DFT results

Cd2TeSe(110) surface (I-42d, no. 122), outermost layer Cd, subsurface TeSe, from the bulk band edges by HSE06 => ionisation energy 5.96 eV